Computed values

Formula	Case	Theory	Remark	Log10 of the net rate per site in s⁻¹, ignoring competing reactions (150 °C)	Log10 of the net rate per site in s⁻¹, ignoring competing reactions (250 °C)	Log10 of the net rate per site in s⁻¹, ignoring competing reactions (350 °C)	Log10 of the net rate per site in s⁻¹, ignoring competing reactions (450 °C)
methylated amorphous SiO₂ as a model for SiOCH, with 2.8 Si–CH₃ nm⁻² and 1.4 OH nm⁻²	reaction CH3O3S* + H2 → MeSO3H + H* at a full inhibitor layer of methanesulfonic acid (bound by MeSO3H + OH* → CH3SO3* + H2O; 0.7 per nm²), 1.45 nm² cell, gas at 10 Pa	transition-state theory on ωB97M-V//r2SCAN+rVV10	r2SCAN+rVV10 missed its lab check on layers' densities and losses; one patch of a glass that a learned potential made; the slab may have a lower form	-20.4	-16.1	-13.2	-11.1